Computed values

r²SCAN gives CaAs2 [P21/m] a heat of formation of -0.9 eV/atom. r2SCAN+U+rVV10 predicts that Fe(OH)3·H2O [R3] has an energy gain of the lowest magnetic state found (collinear or noncollinear) over the trial's own order of 11.4 meV per magnetic atom, an energy gain of noncollinear order at fixed geometry of 12.2 meV per magnetic atom, a relative spin angle θ for the closest neighbors that are not collinear of 120 deg, a noncollinear stabilization energy relative to the most stable collinear configuration of 11.4 meV per magnetic atom, a stabilisation energy of non-coplanar magnetic order with respect to the lowest-energy planar or collinear order of 0.0 meV per magnetic atom and an EFM − E_min (minimum over collinear and non-collinear orders) of 94 meV per magnetic atom. r²SCAN gives FeNi4GaTe2 [R3m] a modulus of elasticity in shear of 16 GPa and a Young's modulus E of 44 GPa. r2SCAN+rVV10 predicts that Li2CaB6Te2 [Aea2] has a heat of formation of -0.5 eV/atom. r²SCAN predicts that Mg3Be4ON4 [R-3m] has a net spin moment of 0.0 μ_B/atom. r²SCAN predicts that MnCrTh2S6 [P21/c] has a net spin moment of 0.0 μ_B/atom. r²SCAN gives CaMn3Pt2 [P6/mmm] a modulus of elasticity in shear of 51 GPa and a Young's modulus E of 129 GPa. r²SCAN predicts that PtAu2ZrO5 [Pnma] has a mass per unit volume of 10.52 g/cm^3, a decomposition energy ΔEd (compound minus competing phases) of 64 meV atom⁻¹ and an E_coh per atom of 5.02 eV/atom. r²SCAN gives Ca7La2Y2O9 [I4/mmm] a modulus of elasticity in shear of 61 GPa and a Young's modulus E of 147 GPa. r²SCAN gives Mn3Sn [Pm-3m] a modulus of elasticity in shear of 53 GPa and a Young's modulus E of 129 GPa. a fit to the RPA's screening (on r2SCAN's bands) gives NbO(PO4) [P-4m2] an inverse range of the dielectric screening of 1.37 Å⁻¹. HSE gives CaV6Re4O24 [R-3] a volume per atom of 15 Å³ per atom.